Calculated properties

amorphous oxide of In and Zn in the atomic ratio 1:3, In atom (bonded to 5 O; 2.18 Å from the defect) at an O vacancy (charge +2; the missing O was bonded to 1 In and 3 Zn; nearest metals Zn at 2.1 Å, In at 2.2 Å, Zn at 2.3 Å, Zn at 2.4 Å and In at 3.4 Å)
functional: HSE06 on r²SCAN geometries
remark: such values missed their lab check, which had only other elements; a learned potential made the glass; includes a lasting rearrangement of the glass
¹¹⁵In NQCC (C_Q): 238 MHz

a-InGaZnO4, Zn atom (bonded to 4 O; 3.82 Å from the defect) at an O vacancy (charge +2; the missing O was bonded to 1 In, 1 Ga and 2 Zn; nearest metals Zn at 1.9 Å, Ga at 2.4 Å, Zn at 2.5 Å, In at 2.6 Å and Ga at 3.4 Å)
functional: LAK on r²SCAN geometries
remark: such values missed their lab check; a learned potential made the glass; includes a lasting rearrangement of the glass
C_Q(⁶⁷Zn): -14.6 MHz